At the ωB97M(2)//PBE0-D3(BJ) level, the gas-phase reaction SiH3(NEt2) + HF → SiH3F + HNEt2 (remark: not checked against measurements; the barrier from the reactants' complex may be much higher) shows a one-step enthalpic barrier at 298 K, measured from the isolated reactants of 6.6 kJ mol⁻¹.
According to ωB97M(2)//PBE0-D3(BJ), the gas-phase reaction SnMe(NMe2)3 + HF → SnMeF(NMe2)2 + HNMe2 (remark: not checked against measurements; the reactants first form a complex; the barrier from the reactants' complex may be much higher) has a one-step enthalpic barrier at 298 K, measured from the isolated reactants of -56.6 kJ mol⁻¹.
At the CCSD(T)//PBE0-D3(BJ) level, the gas-phase reaction Ge2H6 → GeH(GeH3) + H2 (remark: the same calculation in ωB97M-V missed its lab check) shows an enthalpy of activation at 298 K (one step) of 188.5 kJ mol⁻¹.
According to PW6B95-D3(BJ)//ωB97X-D3(BJ), the gas-phase reaction HCl + Si(OCH3)(OSiH3)3 → Si(OH)(OSiH3)3 + CH3Cl (second reactant: a molecular model of a methoxy group; surface modeled: silica) (remark: not checked against measurements) has a H(TS) − H(separated reactants) at 298 K on the singlet (S = 0) surface of 218.1 kJ mol⁻¹.